Compound & Symmetry & Case & Theory & Remark & Maximum zone-center phonon frequency (no LO-TO splitting) [cm-1] \\
\hline
ScAl2N3 & P3m1 & at 16 GPa & PBEsol & without LO-TO splitting & 840 \\